Computed values

The Ba_Al defect in w-aluminum nitride (defect charge of -1) was studied in r²SCAN, where its Ba off-centering distance d_off equals 0.15 Å.